Task: estimate the r²SCAN result for a Zn atom (bonded to 4 O; 2.72 Å from the defect) at interstitial H (charge -1; as a hydroxyl; nearest metals Ga at 2.4 Å, In at 2.6 Å, Zn at 2.7 Å, In at 2.7 Å and In at 2.9 Å) in amorphous 3:1:2 indium-gallium-zinc oxide (remark: not checked against measurements; a learned potential made the glass; metals trap two of the electrons, and in HSE06 such forms are almost never as stable as charge +1; includes a lasting rearrangement of the glass; without the cell's charged background, about 0.2 eV higher per unit of positive charge; with the core hole its sign may differ).
Answer: initial-state Zn 1s binding-energy shift (relative to its element's mean in the defect-free film) -0.15 eV and initial-state Zn 1s binding-energy shift (relative to the same atom without the defect) -0.05 eV

Q: What does r²SCAN give for a Zn atom (bonded to 5 O; to 6 O without the defect; 2.57 Å from the defect) at an O vacancy holding two H (charge +2; as one H on metal and a hydroxyl; the missing O was bonded to 1 In, 1 Ga and 1 Zn; nearest metals Ga at 1.8 Å, In at 2.4 Å, Zn at 2.5 Å, Zn at 3.0 Å and Ga at 3.6 Å) in amorphous-phase InGaZnO4 (remark: not checked against measurements; a learned potential made the glass; without the cell's charged background, about 0.2 eV higher per unit of positive charge; with the core hole its sign may differ)?
A: The initial-state Zn 1s binding-energy shift (relative to its element's mean in the defect-free film) is 0.13 eV and the initial-state Zn 1s binding-energy shift (relative to the same atom without the defect) is 0.25 eV.

Q: What does r²SCAN give for a Zn atom (bonded to 4 O; 2.56 Å from the defect) at interstitial H (charge +1; as a hydroxyl; nearest metals Zn at 2.4 Å, Zn at 2.4 Å, Zn at 2.6 Å, Zn at 2.8 Å and Zn at 2.8 Å) in amorphous oxide of Ga and Zn in the atomic ratio 1:5 (remark: not checked against measurements; a learned potential made the glass; includes a lasting rearrangement of the glass; without the cell's charged background, about 0.2 eV higher per unit of positive charge; with the core hole its sign may differ)?
A: The initial-state Zn 1s binding-energy shift (relative to its element's mean in the defect-free film) is -0.05 eV and the initial-state Zn 1s binding-energy shift (relative to the same atom without the defect) is 0.18 eV.

Q: What does r²SCAN give for a Zn atom (neighbours O at 1.91, 1.93, 1.99 and 2.05 Å; nearest metal Ga at 2.87 Å) in amorphous In-Ga-Zn oxide (In:Ga:Zn = 1:3:6) (defect-free, quenched sample 4) (remark: not checked against measurements; a learned potential made the glass)?
A: The initial-state Zn 1s binding-energy shift (relative to its element's mean in the defect-free film) is -0.30 eV.